Ta₄Nb₃Zn (#123); DFT-r2SCAN; interband ε2 at 0.5 eV 87; interband ε2 at 0.75 eV 53; interband ε2 at 1 eV 45; interband ε2 at 1.25 eV 32; interband ε2 at 1.5 eV 26; interband ε2 at 2 eV 20
CaLa2Pd4Al3 (P-4m2); DFT-r2SCAN; interband ε2 at 0.5 eV 87; interband ε2 at 0.75 eV 45; interband ε2 at 1 eV 32; interband ε2 at 1.25 eV 24; interband ε2 at 1.5 eV 18; interband ε2 at 2 eV 13
Hf3Pt12Zn (P4/mmm); DFT-r2SCAN; interband ε2 at 3 eV 26; interband ε2 at 5 eV 9.9
Ca₂NiAu₃Al₄ (#115); DFT-r2SCAN; interband ε2 at 0.5 eV 87; interband ε2 at 0.75 eV 83; interband ε2 at 1 eV 38; interband ε2 at 1.25 eV 21; interband ε2 at 1.5 eV 17; interband ε2 at 2 eV 13
CaVRh2 (P4/mmm); DFT-r2SCAN; interband ε2 at 0.5 eV 56; interband ε2 at 0.75 eV 41; interband ε2 at 1 eV 32; interband ε2 at 1.25 eV 29; interband ε2 at 1.5 eV 24; interband ε2 at 2 eV 29
Ca₂LaAu₂ (#127); DFT-r2SCAN; interband ε2 at 3 eV 5.2; interband ε2 at 5 eV 6.1
Sc₆Ru₅Ge (#71); DFT-r2SCAN; interband ε2 at 0.5 eV 100; interband ε2 at 0.75 eV 67; interband ε2 at 1 eV 33; interband ε2 at 1.25 eV 23; interband ε2 at 1.5 eV 18; interband ε2 at 2 eV 14
MgAu₆Sn (#123); DFT-r2SCAN; interband ε2 at 0.5 eV 114; interband ε2 at 0.75 eV 67; interband ε2 at 1 eV 33; interband ε2 at 1.25 eV 19; interband ε2 at 1.5 eV 18; interband ε2 at 2 eV 13
Mg7Sn (P-6m2); DFT-r2SCAN; interband ε2 at 3 eV 4.8; interband ε2 at 5 eV 0.87
Zn₆Ga₁₂Al (#148); DFT-r2SCAN; interband ε2 at 3 eV 11; interband ε2 at 5 eV 2.6
Ti₃NiIr₂GaAl₂ (#38); DFT-r2SCAN; interband ε2 at 3 eV 18; interband ε2 at 5 eV 11
CaRh₂Ga₅ (#71); DFT-r2SCAN; interband ε2 at 0.5 eV 52; interband ε2 at 0.75 eV 42; interband ε2 at 1 eV 42; interband ε2 at 1.25 eV 31; interband ε2 at 1.5 eV 24; interband ε2 at 2 eV 20
Ca2Pt4Zn5 (Fmmm); DFT-r2SCAN; interband ε2 at 3 eV 8.3; interband ε2 at 5 eV 6.1
TiAlGe (#129); DFT-r2SCAN; interband ε2 at 3 eV 24; interband ε2 at 5 eV 17
CePtSi₂ (#63); DFT-r2SCAN; interband ε2 at 3 eV 12; interband ε2 at 5 eV 8.8
HfCoPt2 (I4/mmm); DFT-r2SCAN; interband ε2 at 3 eV 23; interband ε2 at 5 eV 12